First-principles data

compound	symmetry	system	functional	remark	relative energy taking the P3m1 atomic ordering with 22% unlike-species pairs as zero [meV/atom]
ordered WS$_{0.5}$SeTe$_{0.5}$	P3m1	ordered P3m1 structure with 9% unlike-atom pairs	r2SCAN+rVV10	doubtful: it includes the strain energy of another functional's geometry	-4.258